Computed values

Calculations on GaNiTi (space group P6̄2m) (+1% isotropic strain within the (101̄0) plane) with r2SCAN+SOC yield a N(E) within ~0.2 eV of EF of 0.542 states/eV per atom, a strain energy per atom of 2.328 meV atom⁻¹ and a mean biaxial stress (tension positive) of 2.622 GPa.